Calculated properties

RPBE predicts that Mo diffusion along the Σ7 (21-30)[0001] symmetric tilt grain boundary in hcp Ru (remark: the same calculation in r2SCAN missed its lab check) has a migration barrier of the pair of substitutional Mo and a vacancy on Ru sites (along [0001]) of 1.40 eV and a migration barrier of the pair of substitutional Mo and a vacancy on Ru sites (along [4-510]) of 2.33 eV.